First-principles data

1. InGaZnO4 in a low-density amorphous state at 5.53 g/cm³, In atom (with a share of the trapped electrons; neighbours O at 2.15, 2.22, 2.32 and 2.33 Å; nearest metal In at 2.92 Å; 2.92 Å from the defect) at interstitial H (charge -1; as a hydroxyl; nearest metals In at 2.5 Å, In at 2.7 Å, Zn at 2.7 Å, In at 2.7 Å and In at 2.9 Å): HSE06 on r2SCAN geometries (remark: such values missed their lab check, which had only other elements; a learned potential made the glass; metals trap two of the electrons, and in HSE06 such forms are almost never as stable as charge +1; includes a lasting rearrangement of the glass) ¹¹⁵In NQCC (C_Q) -284 MHz, electric field gradient asymmetry parameter 0.26